First-principles data

At the Stillinger-Weber (force field) level, CdHgZn3S5 in R3m shows a bulk elastic modulus of 84 GPa. At the DFT-PBE level, Cr2CN in P-3m1, No. 164 (remark: doubtful) shows a density of states N(E) averaged over approximately E_F ± 0.2 eV of 0.849 states/eV per atom and a maximum site-projected spin moment of 1.183 μB. According to DFT-PBEsol, a Mn atom occupying a Ni lattice site (Mn_Ni) in Ni3Si in Pm-3m, No. 221 (1/24 substitution) has a density of states N(E) averaged over approximately E_F ± 0.4 eV of 0.559 states/eV per atom, a DOS spin polarization near E_F of -16.53 %, a total spin moment per cell of 4.168 μB and a maximum site-projected spin moment of 2.767 μB. At the DFT-PBEsol level, NiAl in R-3m, No. 166 (biaxially strained by +1.6% in the (0001) plane ({111} in cubic notation)) shows a density of states N(E) averaged over approximately E_F ± 0.4 eV of 0.494 states/eV per atom. According to optB88-vdW, an Al atom occupying a Sn lattice site (Al_Sn) (site 2 of 2) in SnSi2Ge3 in P1, No. 1 (1/4 substitution) has a computed E_gap (HOMO-LUMO) of 0.000 eV. According to DFT-PBE, Co2PtPd in Pmmm, No. 47 has a frequency of the lowest Γ-point optical mode (negative values denote imaginary frequencies) of 87.72 cm-1. At the PW91 level, a sheet of In2GaS3 shows an ionisation energy of 6.40 eV. Measurements on bulk ZnO (P63mc) find a band gap of 3.25 eV. At the HSE06@PBE level, a (0 0 1)-oriented surface of rock-salt ZnO in Fm-3m, No. 225 (t_film = 8.5 Å) shows a computed minimum vertical band gap of 3.751 eV. According to PET-OMAD-S (machine-learned potential), ordered CuSe0.5S1.5 in Pm, No. 6 has a bulk elastic modulus of 87 GPa. According to PET-OMat-S (machine-learned potential), ordered In0.625Ga0.125Al0.25As in Pm, No. 6 has a cell volume per atom of 27.2 Å^3/atom. At the DFT-PBE level, a (110) film of InSb (thickness of about 12 Å, with substitution of the outermost Sb by N) shows a work function φ of 4.02 eV. At the DFT-PBE level, a neutral missing N atom (v_N) (site 2 of 4) in ordered W0.5Mo0.5N in P3m1, No. 156 (32-atom supercell) shows an avg. 1NN radial relaxation around the defect (+ outward, − inward) of -0.011 Å and a maximum host-atom displacement of 0.074 Å. At the DFT-PBEsol level, a (0 0 1)-oriented surface of NiAl2 in Immm, No. 71 (t_film = 8.0 Å) shows an E_surf of 1.68 J m-2. At the DFT-PBEsol level, a (0 1 0)-oriented surface of Fe2Co in Fmmm, No. 69 (t_film = 7.9 Å) shows an E_surf of 2.75 J m-2. According to DFT (LDA), WTiRu2O8 in Cmm2, No. 35 (remark: doubtful: it includes the strain energy of another functional's geometry) has a formation enthalpy of -2.28 eV/atom. According to DFT-PBEsol, GaAlNP in P3m1, No. 156 has a bulk elastic modulus of 110 GPa. At the DFT-HSE06 level, a (1 1 0)-oriented surface of ordered Sc0.5Al0.5N in P4/mmm, No. 123 (t_film = 15.0 Å) shows a computed minimum vertical band gap of 2.274 eV. According to SevenNet-0 (machine-learned potential), a neutral Ta-on-W antisite (Ta_W) (site 1 of 3) in TaW3Se8 in Pmm2, No. 25 (24-atom cell, μ_i = μ_i(pure element)) (remark: doubtful: it includes the strain energy of another functional's geometry) has a defect formation energy of -0.36 eV. At the PBEsol+U level, the (010) surface of TiSiO4 in Cmmm (9.5 Å film) (remark: doubtful: it includes the strain energy of another functional's geometry) shows an E_surf of 1.31 J m-2. At the PBEsol+D3(BJ) level, the (11-20) surface of InGaZnO4 in R3m (5.0 Å film) shows an ionisation energy of 5.83 eV. At the DFT-r2SCAN level, a neutral Li interstitial defect (Li_i) in NaAgSe in P4/nmm, No. 129 (24-atom cell, μ_i = μ_i(pure element)) (remark: doubtful: it includes the strain energy of another functional's geometry) shows a defect formation energy of 0.64 eV. According to DFT-r2SCAN, a neutral missing Cu atom (v_Cu) (16-fold site) in LuCu5 in F-43m, No. 216 (24-site supercell, μ_Cu at the Cu-rich limit) has a defect formation energy of 1.19 eV. At the DFT-PBEsol level, TiGe in P63/mmc shows a N(E_F) of 0.252 states/eV per atom and a mean Fermi velocity ⟨v_F⟩ of 3.315 10⁵ m/s. At the DFT-r2SCAN level, PbCaTi2O6 in I-42m shows a cell parameter a of 5.464 Å, a unit cell dimension c of 7.881 Å, a crystallographic density D_x of 6.198 g/cc, a mean NN distance of 2.079 Å and an average distance d_avg from Ti to the 6 nearest atoms of 1.965 Å.